harmonic transition-state theory on rev-vdW-DF2 gives the reaction tmm* + O* → CH2C(CH)CH2* + OH* on Ru(10-11) (tmm: trimethylenemethane) (remark: this method missed its lab check on barriers) a 200 °C forward rate constant per site at unit coverages, log10(k/s⁻¹) of -1.1, a 300 °C forward rate constant per site at unit coverages, log10(k/s⁻¹) of 1.4, a 400 °C forward rate constant per site at unit coverages, log10(k/s⁻¹) of 3.2 and a log10 of the reverse reaction rate per site in s⁻¹ at unit coverages and 300 °C of 5.0. harmonic transition-state theory on rev-vdW-DF2 gives the reaction MoCp2* → Mo(Cp)* + (Cp)* on Mo(110) (remark: this method missed its lab check on barriers) a log10 of the rate constant of the forward reaction in s⁻¹ at 200 °C of 8.1, a log10 of the rate constant of the forward reaction in s⁻¹ at 300 °C of 9.0, a log10 of the rate constant of the forward reaction in s⁻¹ at 400 °C of 9.7 and a log10 of the reverse reaction rate per site in s⁻¹ at unit coverages and 300 °C of 8.1.